| formula | symmetry | case | functional | scandium Bader net charge at the nearest site to the fault plane [e] | minimum Sc–P separation for the site nearest the fault plane [Å] | off-site shift Δr(Sc) at the site closest to the fault [Å] | Q_Bader(Sc), far from the fault [e] | shortest nearest-neighbour distance d(Sc–P) at a site remote from the fault [Å] | Sc off-site displacement (far from the fault plane) [Å] |
|---|---|---|---|---|---|---|---|---|---|
| boron phosphide | F-43m | scandium on a boron site at a coherent twin boundary (CTB) on (111), rotational twin, charge state 0 | r²SCAN (VASP) | 1.5 | 2.314 | 0.90 | 1.5 | 2.311 | 0.88 |